1. aqueous-phase oxidation of SiH₂(OH)-H at the Si-H bond by the HO₂⁻ anion, 3 further explicit waters, etchant at 1 mol/L, multistep oxidation: r2SCAN-D4/SMD//B3LYP-D4 (remark: this method missed its lab check; the change with temperature is unreliable) log10 of the Eyring rate per bond in s⁻¹ (80 °C, 1 mol/L of etchant) 8.3
2. the aqueous cleavage of the Si-H bond of Si(SiH3)3-H (a cluster model of silicon) by F⁻, 2 further explicit waters, etchant at 1 mol/L, associative path: PBE0-D3(BJ)/SMD//B3LYP-D4 (remark: this method missed its lab check; the change with temperature is unreliable) log10 of the Eyring rate per bond in s⁻¹ (80 °C, 1 mol/L of etchant) -3.7
3. the aqueous cleavage of the Si-O bond of Si(CF3)(OH)2-OSiH3 (a cluster model of a low-k film or a silane's monolayer) by F⁻, 3 further explicit waters, etchant at 1 mol/L, associative path: LC-ωPBE-D3(BJ)/SMD//B3LYP-D4 (remark: this method missed its lab check; the change with temperature is unreliable) log10 of the Eyring rate per bond in s⁻¹ (80 °C, 1 mol/L of etchant) 0.6
4. peracetic acid (PAA) oxidation of the Si–Si bond of the Si model cluster Si(OH)₃–SiH₂SiH₃ in aqueous solution, 3 further explicit waters, etchant at 1 mol/L, multistep oxidation: r2SCAN-D4/SMD//B3LYP-D4 (remark: this method missed its lab check; the change with temperature is unreliable) log10 of the Eyring rate per bond in s⁻¹ (80 °C, 1 mol/L of etchant) 2.9
5. Si-O bond breaking by H2O in the water-solvated Si(OH)₂F-OSi(OH)₃ cluster model of SiO₂, 1 further explicit water, in pure water, associative path: DLPNO-CCSD(T)/CBS//B3LYP-D4 plus ωB97M-V/SMD solvation (remark: this method missed its lab check; the change with temperature is unreliable) log10 of the Eyring rate per bond in s⁻¹ (80 °C, in pure water) -1.7, log10 of the Eyring rate per bond in s⁻¹ (160 °C, in pure water) -0.8
6. the aqueous cleavage of the Si-O bond of Si(CH3)2-O in the ring Si(CH3)2O(SiH2O) (a cluster model of a low-k organosilicate) by water (helped by H3PO4), 3 further explicit waters, etchant at 1 mol/L, associative path: ωB97M-V/C-PCM//B3LYP-D4 (remark: this method missed its lab check; the change with temperature is unreliable) log10 of the Eyring rate per bond in s⁻¹ (80 °C, 1 mol/L of etchant) 2.9, log10 of the Eyring rate per bond in s⁻¹ (160 °C, 1 mol/L of etchant) 2.9
7. GeH₂(SiH₃)-H + H₂O₂ + F⁻ in water, oxidation at the Ge-H bond (cluster model of SiGe), 3 further explicit waters, etchant at 1 mol/L, its parts already together, one-step oxidation: ωB97M-V/C-PCM//B3LYP-D4 (remark: this method missed its lab check; the change with temperature is unreliable; B3LYP-D4 and ωB97M-V disagree, so the saddle may be misplaced; probably too high, as this functional overestimates saddles with a long O-O bond; ωB97M-V's barriers for Ge and SiGe are far above those from measured etch rates) log10 of the Eyring rate per bond in s⁻¹ (80 °C, 1 mol/L of preassociated etchant) -13.6
8. the aqueous oxidation of the Ge-H bond of GeH2(SiH3)-H (a cluster model of SiGe) by ClO⁻, 3 further explicit waters, etchant at 1 mol/L, one-step oxidation: r2SCAN-D4/SMD//B3LYP-D4 (remark: this method missed its lab check; the change with temperature is unreliable; B3LYP-D4 and ωB97M-V disagree, so the saddle may be misplaced; only the oxidant's O transfer was searched, and its Cl transfer may be much faster; ωB97M-V's barriers for Ge and SiGe are far above those from measured etch rates) log10 of the Eyring rate per bond in s⁻¹ (80 °C, 1 mol/L of etchant) 0.0
9. attack of F⁻(aq) that cleaves the Ge–O linkage in GeF₃–OSi(OH)₃ (a molecular model of germanium silicate), 3 further explicit waters, etchant at 1 mol/L, associative path: r2SCAN-D4/SMD//B3LYP-D4 (remark: this method missed its lab check; the change with temperature is unreliable) log10 of the Eyring rate per bond in s⁻¹ (80 °C, 1 mol/L of etchant) 7.3
10. HCl-assisted oxidation by H₂O₂ in water of the Si-Ge bond in a Si(OH)₃-GeH₃ cluster representing SiGe, 3 further explicit waters, etchant at 1 mol/L, its parts already together, multistep oxidation: ωB97M-V/C-PCM//B3LYP-D4 (remark: this method missed its lab check; the change with temperature is unreliable; ωB97M-V's barriers for Ge and SiGe are far above those from measured etch rates) log10 of the Eyring rate per bond in s⁻¹ (80 °C, 1 mol/L of preassociated etchant) -1.7
11. aqueous hydrolysis of the silicon model compound Si(SiH₃)(OH)₂-SiH₃ at the Si-Si bond, 6 further explicit waters, in pure water, associative path: r2SCAN-D4/SMD//B3LYP-D4 (remark: this method missed its lab check; the change with temperature is unreliable) log10 of the Eyring rate per bond in s⁻¹ (80 °C, in pure water) 0.6, log10 of the Eyring rate per bond in s⁻¹ (160 °C, in pure water) 1.1
12. Si-C scission of SiF₃-CH₂NH₂ by OH⁻ in water, modelling a low-k film before or after plasma exposure, 3 further explicit waters, etchant at 1 mol/L, associative path: LC-ωPBE-D3(BJ)/SMD//B3LYP-D4 (remark: this method missed its lab check; the change with temperature is unreliable) log10 of the Eyring rate per bond in s⁻¹ (80 °C, 1 mol/L of etchant) -4.7
13. splitting of the silicon model compound Si(SiH₃)F₂-SiH₃ at the Si-Si bond by the HF₂⁻ anion in water, 4 further explicit waters, etchant at 1 mol/L, associative path: ωB97M-V/C-PCM//B3LYP-D4 (remark: this method missed its lab check; the change with temperature is unreliable) log10 of the Eyring rate per bond in s⁻¹ (80 °C, 1 mol/L of etchant) 2.6
14. the aqueous oxidation of the Si-Si bond of Si(OH)-Si at a corner of a ten-atom cage cut from silicon and capped with H, as on a (111) face (a cluster model of silicon) by peracetic acid with HF, 3 further explicit waters, etchant at 1 mol/L, its parts already together, multistep oxidation: ωB97M-V/C-PCM//B3LYP-D4 (remark: this method missed its lab check; the change with temperature is unreliable) log10 of the Eyring rate per bond in s⁻¹ (80 °C, 1 mol/L of preassociated etchant) -2.6
15. Si(NH₂)F₂-N(SiH₃)₂ + N(CH₃)₄⁺/OH⁻ reaction in water (Si–N cleavage, silicon nitride cluster model), 3 further explicit waters, etchant at 1 mol/L, its parts already together, associative path: ωB97M-V/C-PCM//B3LYP-D4 (remark: this method missed its lab check; the change with temperature is unreliable; ωB97M-V's Si-N barriers are far below those from measured etch rates) log10 of the Eyring rate per bond in s⁻¹ (80 °C, 1 mol/L of preassociated etchant) 1.5
16. the aqueous cleavage of the Si-N bond of Si(NH2)3-NH2 (a cluster model of silicon nitride) by acid hydrolysis with H3O⁺, 4 further explicit waters, etchant at 1 mol/L, associative path: ωB97M-V/C-PCM//B3LYP-D4 (remark: this method missed its lab check; the change with temperature is unreliable; ωB97M-V's Si-N barriers are far below those from measured etch rates) log10 of the Eyring rate per bond in s⁻¹ (80 °C, 1 mol/L of etchant) 7.7, log10 of the Eyring rate per bond in s⁻¹ (160 °C, 1 mol/L of etchant) 9.0
17. the aqueous cleavage of the Si-Si bond of SiH2(SiH3)-SiH3 (a cluster model of silicon) by F⁻, 6 further explicit waters, etchant at 1 mol/L, associative path: PBE0-D3(BJ)/SMD//B3LYP-D4 (remark: this method missed its lab check; the change with temperature is unreliable) log10 of the Eyring rate per bond in s⁻¹ (80 °C, 1 mol/L of etchant) -4.6
18. aqueous cleavage of the Ga-N bond of [Ga(OH)3-NH2]⁻ (a cluster model of GaN in an alkali) by F⁻, 3 further explicit waters, etchant at 1 mol/L, a path on which the metal first binds the new group: r2SCAN-D4/SMD//B3LYP-D4 (remark: this method missed its lab check; the change with temperature is unreliable; continuum solvation is poor at so high a charge; the metal has fewer neighbors than in many solids, so may react far more easily than its film; the metal may hold too few waters; ωB97M-V's barriers on metals are below measured ones) log10 of the Eyring rate per bond in s⁻¹ (80 °C, 1 mol/L of etchant) 6.8
19. the aqueous cleavage of the Ge-H bond of GeH2(SiH3)-H (a cluster model of SiGe) by NH2O⁻, 3 further explicit waters, etchant at 1 mol/L, associative path: ωB97M-V/C-PCM//B3LYP-D4 (remark: this method missed its lab check; the change with temperature is unreliable; ωB97M-V's barriers for Ge and SiGe are far above those from measured etch rates) log10 of the Eyring rate per bond in s⁻¹ (80 °C, 1 mol/L of etchant) -6.0
20. cleavage of the Hf–O bond by H₃PO₄ in water for the Hf(OH)₃-OHf(OH)₃ cluster model of HfO₂, 1 further explicit water, etchant at 1 mol/L, a path on which the metal first binds the new group: LC-ωPBE-D3(BJ)/SMD//B3LYP-D4 (remark: this method missed its lab check; the change with temperature is unreliable; the metal has fewer neighbors than in many solids, so may react far more easily than its film; the metal may hold too few waters; ωB97M-V's barriers on metals are below measured ones; forms with a further bridge, which can be much lower, were left out) log10 of the Eyring rate per bond in s⁻¹ (80 °C, 1 mol/L of etchant) 4.4, log10 of the Eyring rate per bond in s⁻¹ (160 °C, 1 mol/L of etchant) 5.6
21. the aqueous oxidation of the Al-N bond of Al(OH)2(H2O)-NH2 (a cluster model of AlN) by H2O2, 3 further explicit waters, etchant at 1 mol/L, multistep oxidation: PBE0-D3(BJ)/SMD//B3LYP-D4 (remark: this method missed its lab check; the change with temperature is unreliable; the metal has fewer neighbors than in many solids, so may react far more easily than its film; the metal may hold too few waters; ωB97M-V's barriers on metals are below measured ones) log10 of the Eyring rate per bond in s⁻¹ (80 °C, 1 mol/L of etchant) -8.6
22. the aqueous cleavage of the Si-N bond of Si(NH2)F2-N(SiH3)2 (a cluster model of silicon nitride) by HF with H3PO4, 3 further explicit waters, etchant at 1 mol/L, its parts already together, associative path: r2SCAN-D4/SMD//B3LYP-D4 (remark: this method missed its lab check; the change with temperature is unreliable; another of the molecules may react from a side branch more easily; rough, as its top isn't a saddle; ωB97M-V's Si-N barriers are far below those from measured etch rates) log10 of the Eyring rate per bond in s⁻¹ (80 °C, 1 mol/L of preassociated etchant) 8.6, log10 of the Eyring rate per bond in s⁻¹ (160 °C, 1 mol/L of preassociated etchant) 7.6
23. HF₂⁻-induced splitting of Ti(OH)₃-OTi(OH)₃ (TiO₂ model cluster) at its Ti–O bond under aqueous conditions, 4 further explicit waters, etchant at 1 mol/L, a path on which the metal first binds the new group: PBE0-D3(BJ)/SMD//B3LYP-D4 (remark: this method missed its lab check; the change with temperature is unreliable; the metal has fewer neighbors than in many solids, so may react far more easily than its film; the metal may hold too few waters; ωB97M-V's barriers on metals are below measured ones; forms with a further bridge, which can be much lower, were left out) log10 of the Eyring rate per bond in s⁻¹ (80 °C, 1 mol/L of etchant) 5.5
24. the aqueous cleavage of the Sn-O bond of Sn(OH)3-OSn(OH)3 (a cluster model of SnO2) by acid hydrolysis with H3O⁺, 2 further explicit waters, etchant at 1 mol/L, hydrolysis: ωB97M-V/C-PCM//B3LYP-D4 (remark: this method missed its lab check; the change with temperature is unreliable; rough, as its top isn't a saddle; the metal has fewer neighbors than in many solids, so may react far more easily than its film; the metal may hold too few waters; ωB97M-V's barriers on metals are below measured ones; forms with a further bridge, which can be much lower, were left out) log10 of the Eyring rate per bond in s⁻¹ (80 °C, 1 mol/L of etchant) 3.5, log10 of the Eyring rate per bond in s⁻¹ (160 °C, 1 mol/L of etchant) 5.1